compound; system; functional; remark; log stability constant (log₁₀ K) at 25 °C; standard Gibbs free energy change for the reaction at 25 °C [kJ/mol]
aqueous equilibrium [Bi(H2O)8]³⁺ + C6H5O7³⁻ ⇌ [Bi(C6H5O7)(H2O)4] + 4 H2O; ligand, in any protonation state: citrate; ωB97M-V/SMD//B3LYP-D4 with no outer waters; "this method missed its lab check; the method's mean absolute error on like measurements is 8.1 log units"; 32.4; -184.8